Simulation summary

CsYMgSe3 (Cmcm); HSE06; calculated bandgap: 3.3 eV
Hf3Ge4SbTe (Cmcm); r2SCAN; calculated bandgap: 0.0 eV
cubic scandium tungstate (Sc2W3O12) (#198); HSE06; calculated bandgap: 5.9 eV
Be4TeSe3 (P3m1); HSE06 with spin-orbit coupling; calculated bandgap: 2.0 eV